Calculated properties

LAK with a full core hole on r²SCAN geometries run on amorphous In-Zn oxide (In:Zn = 2:1), O atom (neighbours In at 2.15 Å (which has 6 O), In at 2.16 Å (5 O), In at 2.22 Å (6 O), Zn at 2.39 Å (5 O)), defect-free, quenched sample 5, 1 eV broadening, energy scale calibrated to ZnO's measured peak (remark: such values missed their lab check; a learned potential made the glass) finished: onset of the O K-edge absorption (where the cross-section reaches 0.25 Mb) = 531.05 eV, centroid of the O K-edge absorption (over 528 to 548 eV) = 538.08 eV, peak energy of the O K-edge absorption (1st of 3 peaks) = 533.0 eV, peak energy of the O K-edge absorption (2nd of 3 peaks) = 537.9 eV, peak energy of the O K-edge absorption (3rd of 3 peaks) = 544.2 eV
PBE0-D3(BJ)/SMD//B3LYP-D4 run on Si(NH2)2(OH)-NH2 + 2 HF reaction in water (Si–N cleavage, silicon nitride cluster model), associative reaction path, 1 M etchant as a preformed complex, 3 added explicit waters (remark: this method missed its lab check; ωB97M-V's Si-N barriers are far below those from measured etch rates) finished: Gibbs energy barrier at 25 °C (largest rise from the reactants or any minimum reached first) = 46.5 kJ/mol, log10 of the Eyring rate per bond in s⁻¹ (25 °C, 1 mol/L of preassociated etchant) = 4.6
PBE0-D3(BJ) on r²SCAN+rVV10 geometries run on hydrogenated amorphous silicon carbide (SiC:H) with 42% H (modelled as Si40C44H60), reaction Si-C + CH3OH → Si-OCH3 + H-C of one molecule with one Si-C bond, at one 1.91 Å bond picked for a low transition state, with the attacked Si bonded to 1 H and 3 C, and the leaving C to 1 H and 3 Si at angles of 101°, 103° and 131° to the bond (remark: the glass is a bond-switching model) finished: calculated gap of the cell at Γ (before the molecule comes) = 4.47 eV, calculated gap of the cell at Γ (with the molecule beside it, before it reacts) = 4.43 eV, calculated gap of the cell at Γ (at the transition state) = 4.38 eV, calculated gap of the cell at Γ (in the product) = 4.46 eV
r²SCAN+rVV10//rev-vdW-DF2 run on SiI3N(C(CH3)(NCH(CH3)2))(CH(CH3)2)* → SiI2N(C(CH3)(NCH(CH3)2))(CH(CH3)2)* + I* on the Co/Si-terminated CoSi2(110) surface (remark: the same calculation in rev-vdW-DF2 missed its lab check; further bonds break past the saddle) finished: energy of the transition state relative to the gas-phase reactant = -0.60 eV
r²SCAN run on gallium zinc oxide (amorphous, 1 Ga per 5 Zn), O atom (bonded to 1 Ga and 3 Zn; 2.71 Å from the defect) at interstitial H (charge -1; as H on metal; nearest metals Zn at 1.7 Å, Zn at 1.8 Å, Zn at 2.9 Å, Zn at 3.0 Å and Ga at 3.1 Å) (remark: such values missed their lab check; a learned potential made the glass; usually not the lowest form at this charge) finished: quadrupole coupling C_Q of ¹⁷O = 3.26 MHz, field-gradient asymmetry η = 0.87
LAK on r²SCAN geometries run on heavily doped CdTe (F-43m) with 3.12% substitution of Te by Sb ([Sb] = 4.5×10²⁰ cm⁻³), neutral dopants in a periodic supercell, lattice constants fixed at the undoped r2SCAN+rVV10 values, without SOC (remark: not checked against measurements) finished: Fermi level below the valence band edge = 0.093 eV, Fermi level below the conduction band edge = 1.404 eV
harmonic transition-state theory on rev-vdW-DF2 run on SiH3CH3(a) → CH3(a) + SiH3(a) on Si-terminated NbSi2(10-12) with 3.9 adsorbed N(CH3)2 per nm², cell cross-section 1.53 nm^2 (remark: this method missed its lab check on clean surfaces' barriers; an adsorbed state may be short-lived; the surface itself rearranges; the layer rearranges into a higher form than its reference, and a lower one may exist) finished: log10 of the forward rate constant in s⁻¹ (200 °C) = -11.1, log10 of the forward rate constant in s⁻¹ (300 °C) = -7.5, log10 of the forward rate constant in s⁻¹ (400 °C) = -4.9
r²SCAN+rVV10 run on ferroelectric Pca2_1 Hf0.5Zr0.5O2(001) film sandwiched between Ta-terminated TaN(111) electrodes under short-circuit conditions, 8 cation planes thick, ordered alloy, rock-salt TaN strained to fit the film, abrupt single-domain model, polarization counted from cubic fluorite, with 1/2 O added for each outermost cation at its top interface, polarized away from the top interface, planes counted from the interface that the polarization points away from (remark: not checked against measurements; an electrode reconstructed) finished: mean cation Bader charge in cation plane 1 = 2.48 e, mean cation Bader charge in cation plane 2 = 2.66 e, mean cation Bader charge in cation plane 3 = 2.67 e, mean cation Bader charge in cation plane 4 = 2.67 e, mean cation Bader charge in cation plane 5 = 2.67 e, mean cation Bader charge in cation plane 6 = 2.67 e